{"formula": "Sr2Br3Cl", "sg": "P-4m2", "xc": "GGA-PBEsol", "birefringence (extraordinary less ordinary index)": -0.001}
{"formula": "Be4CdS5", "sg": "I-4m2", "xc": "GGA-PBEsol", "birefringence (extraordinary less ordinary index)": 0.058}
{"formula": "Mg3HgTe4", "sg": "P-43m", "xc": "GGA-PBEsol", "birefringence (extraordinary less ordinary index)": 0.000}
{"formula": "Cu3As", "sg": "Pm-3m", "xc": "r²SCAN+D3(BJ)", "birefringence (extraordinary less ordinary index)": 0.000}
{"formula": "VRbN2", "sg": "Fd-3m", "xc": "GGA-PBEsol", "birefringence (extraordinary less ordinary index)": 0.000}
{"formula": "Ba4Te3O", "sg": "Pm-3m", "xc": "GGA-PBEsol", "birefringence (extraordinary less ordinary index)": 0.000}
{"formula": "CdSiN2", "sg": "I-42d", "case": "under 20 GPa pressure", "xc": "GGA-PBEsol", "remark": "doubtful: two programs disagree under PBEsol", "birefringence (extraordinary less ordinary index)": -0.064}
{"formula": "Ca4H3F5", "sg": "P-43m", "xc": "GGA-PBEsol", "birefringence (extraordinary less ordinary index)": 0.000}